Calculated properties

| crystal | symmetry | case | method | remark | result |
|---|---|---|---|---|---|
| zinc-blende GaSb | F-43m | interstitial Mg, charge +2, no free-carrier scattering, 1e20 defects/cm³ | PBEsol (partly with r²SCAN force constants) + T-matrix and Boltzmann transport | the same calculation in r2SCAN missed its lab check on dopants that give free carriers; the defect's scattering is probably a little low; the host's gap nearly or wholly closes in this functional | κ_lat at 300 K with defect-induced IFC changes alone (defect mass set to zero) 23.8 W/mK |
| monoclinic Ga₂O₃ | - | Se(O), three-coordinated O site next to two octahedral Ga, defect charge +2, Se relaxed away from the ideal site, carrier scattering omitted, defect concentration 1×10²⁰ cm⁻³, average over directions | PBEsol (partly with r²SCAN force constants) + T-matrix and Boltzmann transport | the same calculation in r2SCAN missed its lab check on dopants that give free carriers; the defect's scattering is probably a little low | lattice thermal conductivity κL at 300 K including only the force-constant perturbation of the defect 12.3 W/mK |
| zinc-blende BP | F4̄3m, #216 | Coᵢ, q = +1, S = 2/2, without phonon–carrier scattering, n_def = 1×10²⁰ cm⁻³ | PBEsol (partly with r²SCAN force constants) + T-matrix and Boltzmann transport | the same calculation in r2SCAN missed its lab check on dopants that give free carriers; leaves out scattering by the defect's spin or reorientation; from a small supercell, whose images affect the defect strongly | phonon thermal conductivity kph at 300 K for a Casimir length of 20 nm 26.8 W/mK; phonon thermal conductivity kph at 300 K for a Casimir length of 100 nm 59.7 W/mK; phonon thermal conductivity kph at 300 K for a Casimir length of 1000 nm 102 W/mK |
| InAs | - | W(In), q = +1, S = 2/2, without phonon–carrier scattering, n_def = 1×10²⁰ cm⁻³ | HSE06 (partly with r²SCAN force constants) + T-matrix and Boltzmann transport | the same calculation in r2SCAN missed its lab check on dopants that give free carriers; leaves out scattering by the defect's spin or reorientation | lattice thermal conductivity κL at 300 K in the mass-only approximation for defect scattering 21.0 W/mK |
| zinc-blende GeSi | F-43m | W on Ge's site, ordered model, charge -2, no free-carrier scattering, 1e20 defects/cm³ | PBEsol (partly with r²SCAN force constants) + T-matrix and Boltzmann transport | the same calculation in r2SCAN missed its lab check on dopants that give free carriers; from a small supercell, whose images affect the defect strongly; the real, disordered material conducts heat much less well | lattice thermal conductivity κL at 300 K in the mass-only approximation for defect scattering 46.7 W/mK; lattice thermal conductivity κL at 300 K including only the force-constant perturbation of the defect 54.9 W/mK |
| 4H-SiC | P6₃mc, #186 | Mo(Si), 4H polytype, quasi-cubic silicon site, q = +1, 1 unpaired spin, without phonon-carrier scattering, defect density 1e20 cm⁻³, orientation-averaged | PBEsol (partly with r²SCAN force constants) + T-matrix and Boltzmann transport | the same calculation in r2SCAN missed its lab check on dopants that give free carriers; the defect's scattering is probably a little low; leaves out scattering by the defect's spin or reorientation; rough, as its electronic state depends on the k-points; the force constants are rough; sensitive to a small gap between the defect's levels | phonon thermal conductivity kph at 300 K for a Casimir length of 20 nm 23.8 W/mK; phonon thermal conductivity kph at 300 K for a Casimir length of 100 nm 47.2 W/mK; phonon thermal conductivity kph at 300 K for a Casimir length of 1000 nm 73.9 W/mK |
| GaN | - | Naᵢ, charge +1, defect conc. 1E20 cm-3, w/o free-carrier scattering | HSE06 (partly with r²SCAN force constants) + T-matrix and Boltzmann transport | the same calculation in r2SCAN missed its lab check on dopants that give free carriers; the defect's scattering is probably a little low | phonon thermal conductivity normal to the c-axis at 300 K 150 W/mK; κph(300 K) along c 140 W/mK |
| AlN | - | Si(N), orientation-averaged, defect charge +1, spin moment 2 μB, concentration 1·10²⁰ cm⁻³, neglecting scattering by free electrons and holes | r²SCAN + T-matrix and Boltzmann transport | this method missed its lab check on dopants that give free carriers; the defect's scattering is probably a little low; leaves out scattering by the defect's spin or reorientation | phonon thermal conductivity kph at 300 K for a Casimir length of 20 nm 24.4 W/mK; phonon thermal conductivity kph at 300 K for a Casimir length of 100 nm 43.5 W/mK; phonon thermal conductivity kph at 300 K for a Casimir length of 1000 nm 61.0 W/mK |
| bixbyite In2O3 | Ia-3 | Fe on In's site, S6-symmetric In site, charge +1, 4 unpaired electrons, no free-carrier scattering, 1e20 defects/cm³ | PBEsol (partly with r²SCAN force constants) + T-matrix and Boltzmann transport | the same calculation in r2SCAN missed its lab check on dopants that give free carriers; leaves out scattering by the defect's spin or reorientation; the change in the bonds probably reaches beyond the atoms calculated | lattice thermal conductivity κL at 300 K in the mass-only approximation for defect scattering 12.5 W/mK |
| rutile SnO₂ | P4₂/mnm, #136 | S(O), charge state 0, defect concentration 1×10²⁰ cm⁻³, orientational average | r²SCAN + T-matrix and Boltzmann transport | this method missed its lab check | phonon thermal conductivity kph at 300 K for a Casimir length of 20 nm 10.4 W/mK; phonon thermal conductivity kph at 300 K for a Casimir length of 100 nm 18.4 W/mK; phonon thermal conductivity kph at 300 K for a Casimir length of 1000 nm 28.2 W/mK |
| ZnSe | - | F(Se), 1×10²⁰ cm⁻³ defects in the +1 charge state, F displaced from the lattice site on relaxation, without phonon–carrier scattering | HSE06 (partly with r²SCAN force constants) + T-matrix and Boltzmann transport | the same calculation in r2SCAN missed its lab check on dopants that give free carriers | lattice thermal conductivity κL at 300 K in the mass-only approximation for defect scattering 16.2 W/mK |
| GaInZnO₄ | R3m, #160 | Ir(In), ordered cell, neutral defect density 1e20 cm⁻³ | r²SCAN + T-matrix and Boltzmann transport | this method missed its lab check; the real, disordered material conducts heat much less well | phonon thermal conductivity normal to the c-axis at 300 K 25.8 W/mK; κph(300 K) along c 16.6 W/mK |
| c-BN | - | Zr(B), charge 0, 1 unpaired e⁻, defect conc. 1E20/cm³ | r²SCAN + T-matrix and Boltzmann transport | this method missed its lab check; leaves out scattering by the defect's spin or reorientation; the force constants are rough | phonon thermal conductivity kph at 300 K for a Casimir length of 20 nm 52.2 W/mK; phonon thermal conductivity kph at 300 K for a Casimir length of 100 nm 117 W/mK; phonon thermal conductivity kph at 300 K for a Casimir length of 1000 nm 181 W/mK |
| rutile GeO₂ | - | Alᵢ, charge +3, defect conc. 1E20 cm-3, w/o free-carrier scattering | PBEsol (partly with r²SCAN force constants) + T-matrix and Boltzmann transport | the same calculation in r2SCAN missed its lab check on dopants that give free carriers; the defect's scattering is probably a little low | phonon thermal conductivity normal to the c-axis at 300 K 21.5 W/mK; κph(300 K) along c 39.8 W/mK |
| ZnTe | - | As(Zn), charge +1, defect conc. 1E20 cm-3, w/o free-carrier scattering | PBEsol (partly with r²SCAN force constants) + T-matrix and Boltzmann transport | the same calculation in r2SCAN missed its lab check on dopants that give free carriers; the defect's scattering is probably a little low; from a small supercell, whose images affect the defect strongly | phonon thermal conductivity kph at 300 K for a Casimir length of 20 nm 2.32 W/mK; phonon thermal conductivity kph at 300 K for a Casimir length of 100 nm 4.22 W/mK; phonon thermal conductivity kph at 300 K for a Casimir length of 1000 nm 6.82 W/mK |
| MgO | Fm-3m | interstitial Zn, neutral, 1e20 defects/cm³ | HSE06 (partly with r²SCAN force constants) + T-matrix and Boltzmann transport | the same calculation in r2SCAN missed its lab check | κ_lat at 300 K with defect-induced IFC changes alone (defect mass set to zero) 31.3 W/mK |
| B3 AlP | - | La(Al), charge state q = 0 | PBEsol (partly with r²SCAN force constants) + T-matrix and Boltzmann transport | the same calculation in r2SCAN missed its lab check; from a small supercell, whose images affect the defect strongly | kL (300 K, defect conc. 1e17 cm⁻³) 82.2 W/mK; lattice thermal conductivity at 300 K for a defect concentration of 1 × 10¹⁸ cm⁻³ 79.4 W/mK; κ_lat(300 K) at a defect concentration of 1×10¹⁹ cm⁻³ 64.9 W/mK; phonon thermal conductivity at 300 K and a defect density of 1 × 10²⁰ cm⁻³ 31.5 W/mK; lattice thermal conductivity at 300 K for a defect concentration of 1 × 10²¹ cm⁻³ 8.78 W/mK |
| AlSb | - | Hf(Al), charge +1, defect conc. 1E20 cm-3, w/o free-carrier scattering | r²SCAN + T-matrix and Boltzmann transport | this method missed its lab check on dopants that give free carriers; the defect's scattering is probably a little low | phonon thermal conductivity kph at 300 K for a Casimir length of 20 nm 4.22 W/mK; phonon thermal conductivity kph at 300 K for a Casimir length of 100 nm 8.17 W/mK; phonon thermal conductivity kph at 300 K for a Casimir length of 1000 nm 13.3 W/mK |
| monoclinic HfO2 | P21/c | Co on Hf's site, charge -2, 3 unpaired electrons, no free-carrier scattering, 1e20 defects/cm³, averaged over directions | PBEsol (partly with r²SCAN force constants) + T-matrix and Boltzmann transport | the same calculation in r2SCAN missed its lab check on dopants that give free carriers; the defect's scattering is probably a little low; leaves out scattering by the defect's spin or reorientation; the host's anharmonic force constants fit less well than usual | lattice thermal conductivity κL at 300 K including only the force-constant perturbation of the defect 10.1 W/mK |
| cubic diamond (C) | - | Mo(C), defect charge +2, Mo in a relaxed off-site position, scattering by free carriers excluded | r²SCAN + T-matrix and Boltzmann transport | this method missed its lab check on dopants that give free carriers; rough, as it's largely extrapolated to long waves | lattice thermal conductivity at 300 K for a defect concentration of 1 × 10²¹ cm⁻³ 115 W/mK |
| ZnO | - | Ce(Zn), +2 charge state, 1 × 10²⁰ defects per cm³, excluding scattering by free carriers, isotropic average | PBEsol (partly with r²SCAN force constants) + T-matrix and Boltzmann transport | the same calculation in r2SCAN missed its lab check on dopants that give free carriers; the defect's scattering is probably a little low | phonon thermal conductivity kph at 300 K for a Casimir length of 20 nm 7.75 W/mK; phonon thermal conductivity kph at 300 K for a Casimir length of 100 nm 12.3 W/mK; phonon thermal conductivity kph at 300 K for a Casimir length of 1000 nm 16.6 W/mK |
| beta-Si3N4 | P63/m | S on N's site, 2c (on the threefold axis) N site, charge -1, no free-carrier scattering, 1e20 defects/cm³, averaged over directions | HSE06 (partly with r²SCAN force constants) + T-matrix and Boltzmann transport | the same calculation in r2SCAN missed its lab check on dopants that give free carriers; the defect's scattering is probably a little low; this method makes the pure crystal's conductivity far too high | phonon thermal conductivity kph at 300 K for a Casimir length of 20 nm 17.2 W/mK; phonon thermal conductivity kph at 300 K for a Casimir length of 100 nm 33.6 W/mK; phonon thermal conductivity kph at 300 K for a Casimir length of 1000 nm 63.7 W/mK |
| monoclinic ZrO2 | P21/c | Fe on Zr's site, charge -1, 5 unpaired electrons, no free-carrier scattering, 1e20 defects/cm³, averaged over directions | r²SCAN + T-matrix and Boltzmann transport | this method missed its lab check on dopants that give free carriers; the defect's scattering is probably a little low; leaves out scattering by the defect's spin or reorientation; the host's anharmonic force constants fit less well than usual | lattice thermal conductivity κL at 300 K including only the force-constant perturbation of the defect 8.84 W/mK |
| α-Al2O3 | R-3c | As on O's site, neutral, 1 unpaired electron, 1e20 defects/cm³, averaged over directions | PBEsol (partly with r²SCAN force constants) + T-matrix and Boltzmann transport | the same calculation in r2SCAN missed its lab check; leaves out scattering by the defect's spin or reorientation | phonon thermal conductivity kph at 300 K for a Casimir length of 20 nm 9.66 W/mK; phonon thermal conductivity kph at 300 K for a Casimir length of 100 nm 14.2 W/mK; phonon thermal conductivity kph at 300 K for a Casimir length of 1000 nm 20.0 W/mK |